Computed values

Crystal & System & Theory & Remark & Result \\
\hline
reactant complex of the gas-phase abstraction Ni(tmeda)Cl2 + O → Ni(CH3N(CH2)CH2CH2N(CH3)CH3)Cl2 + OH & triplet; tmeda: tetramethylethylenediamine & ωB97X-D3(BJ) & spin-contaminated & distance between the C and H atoms whose bond is broken in the reaction 1.10 Å; Mayer bond order (MBO) of the C–H bond cleaved during the reaction 0.94; O–H separation for the bond created by the reaction 2.64 Å; bond order (Mayer) of the O–H bond formed on going from reactants to products 0.00 \\
reactant complex of the gas-phase abstraction Mo(PhMe)2 + OH → Mo(cyclo[C(CH2)CHCHCHCHCH])(PhMe) + H2O & S = 1/2 & ωB97X-D3(BJ) & - & distance between the C and H atoms whose bond is broken in the reaction 1.11 Å; Mayer bond order (MBO) of the C–H bond cleaved during the reaction 0.92; O–H separation for the bond created by the reaction 2.21 Å; bond order (Mayer) of the O–H bond formed on going from reactants to products 0.09 \\
abstraction Ru(CH2CHCHCH2)(PhEt)(g) + O(g) → Ru(cyclo[C(CHCH3)CHCHCHCHCH])(CH2CHCHCH2)(g) + OH(g) & PhEt: ethylbenzene & ωB97X-D3(BJ) & - & length of the reacting C–H bond in the first reactant 1.10 Å; C-H Mayer BO (reacting bond, reactant 1) 0.94; Ru Hirshfeld charge (first reactant) 0.32 e; q_Hirshfeld(C) at the reaction site in the first reactant -0.07 e \\
entrance-channel complex of the gas-phase Al(C2H5)3 + O → Al(CH3CH)(C2H5)2 + OH abstraction & triplet state & ωB97X-D3(BJ) & - & distance between the C and H atoms whose bond is broken in the reaction 1.10 Å; Mayer bond order (MBO) of the C–H bond cleaved during the reaction 0.93; O–H separation for the bond created by the reaction 3.02 Å; bond order (Mayer) of the O–H bond formed on going from reactants to products 0.00 \\
reactant complex of the gas-phase abstraction Cu(P(CH3)3)(acac) + OH → Cu(P(CH2)(CH3)2)(acac) + H2O & doublet; acac: acetylacetonate & ωB97X-D3(BJ) & - & distance between the C and H atoms whose bond is broken in the reaction 1.10 Å; Mayer bond order (MBO) of the C–H bond cleaved during the reaction 0.93; O–H separation for the bond created by the reaction 2.60 Å; bond order (Mayer) of the O–H bond formed on going from reactants to products 0.00 \\
gas-phase abstraction Rh(EtCp)(chd) + OH → Rh(cyclo[C(CHCH3)CHCHCHCH])(chd) + H2O & chd: 1,3-cyclohexadiene & ωB97X-D3(BJ) & - & length of the reacting C–H bond in the first reactant 1.10 Å; C-H Mayer BO (reacting bond, reactant 1) 0.94; Rh Hirshfeld charge (first reactant) 0.33 e; q_Hirshfeld(C) at the reaction site in the first reactant -0.07 e \\